Calculated properties

Q: What does r2SCAN + transition-state theory with r2SCAN vibrations give for IrSi (space group Pnma) (stoichiometric crystal) (remark: this method missed its lab check on diffusion in compounds; the perfect crystal would probably distort at 0 K; the crystal distorts easily, so it may depend on the cell; may not be converged with the cell's size; a lower path may exist)?
A: The -d ln D/d(1/k$_{BT}$) at 300 °C, D being the net-transport (not tracer) diffusivity of Ir along b is 3.78 eV, the log10 D_Ir (cm²/s) at 100 °C, ∥ b, net transport, not tracer is -55.5, the log10 D_Ir (cm²/s) at 300 °C, ∥ b, net transport, not tracer is -37.6, the log10 D_Ir (cm²/s) at 400 °C, ∥ b, net transport, not tracer is -32.7, the D$_0$ of Ir for net transport (not tracer), ∥ b is 4e-05 cm²/s and the activation volume for net-transport (non-tracer) diffusion of Ir along the b axis is 0.35 atomic volumes.